Computed values

Formula & Space group & Case & Method & Volume [Å³ per atom] \\
\hline
RuNi5 & Amm2 & +1.2% biaxial strain in the (010) plane & PBEsol & 11 \\
Mg$_3$V$_2$Se$_8$ & No. 166 & - & HSE06 & 25 \\